First-principles data

Q: What does TASK on r2SCAN geometries give for Se-doped InN (P63mc, 2.78% of N sites substituted, 8.9×10²⁰ cm⁻³) (periodic array of neutral dopants, at the undoped r2SCAN lattice, no spin-orbit coupling) (remark: the same calculation in HSE06 missed its lab check)?
A: The calculated ΔEg (undoped host, same electron density, jellium background) is -0.047 eV, the blue shift of the absorption edge of the undoped host at the same electron concentration in jellium is 1.662 eV, the conductivity effective mass of the undoped host with an equal electron concentration in jellium is 0.391 m0 and the unscreened ωp of the jellium-compensated pristine host at equal electron concentration is 1.77 eV.

Q: What does DFT-r2SCAN give for a single O2 molecule in an interstitial position in amorphous 1:3 In-Zn oxide (mean over sites beside voids) (remark: a learned potential made the glass; not checked against measurements, and a related check on crystals missed)?
A: The effective U of the defect is 0.39 eV.

Q: What does LC-ωPBE-D3(BJ)/SMD//B3LYP-D4 give for the cleavage of the Si–Si bond in the Si cluster model Si(SiH3)F2-SiH3 by aqueous HF2⁻ (2 further explicit waters, etchant at 1 mol/L, associative path) (remark: this method missed its lab check; in ωB97M-V/SMD it lies below a neighboring minimum, so is no barrier from that side)?
A: The free energy of the Si–F bond-forming transition state TS1 relative to the isolated reactants at 25 °C is 22.3 kJ/mol and the free energy of TS3 with respect to the isolated reactants at 25 °C for Si–O bond formation with 3 hydrogen transfers is 68.5 kJ/mol.

Q: What does DFT-HSE06 give for a Co-on-Si substitution in zinc blende GeSi (an ordered alloy, charge 0, spin 1/2, about C3v symmetry, nucleus: Si with 4 Ge at 2.39 to 2.40 Å, 3.92 Å from the atom with the most spin, mean of 3 alike) (remark: may be spin-contaminated)?
A: The Voronoi spin population of the atom is 0.000 electrons, the s-orbital spin population in the atom's PAW sphere is 0.001 electrons, the p-orbital spin population in the atom's PAW sphere is -0.004 electrons and the d-projected spin magnetization within the atom's PAW sphere is 0.001 electrons.